orthorhombic C$_{22}$H$_{26}$O$_6$S (#38)
functional: r2SCAN+rVV10
electrons per atom (filled shells, C 2p): 2.8
band centre from the valence band top (filled shells, C 2p): -4.34 eV
electrons per atom (filled shells, H 1s): 0.6
band centre from the valence band top (filled shells, H 1s): -5.19 eV
electrons per atom (filled shells, O 2p): 4.8
band centre from the valence band top (filled shells, O 2p): -3.70 eV